Simulation summary

monolayer ZrS2 on Ag(110) | r2SCAN+rVV10 | unrelaxed W_sep 0.934 J m⁻² | vertical separation dz at the interface 2.28 Å | contact work function 4.15 eV | vacuum-level shift ΔE_vac upon sheet adsorption 1.08 eV
Cmcm InBr(010) on Fm-3m SnTe(100) | r2SCAN+rVV10 | ideal work of separation 0.414 J m⁻² | shortest distance across the interface 3.43 Å | dipole-induced potential shift at the interface -0.278 eV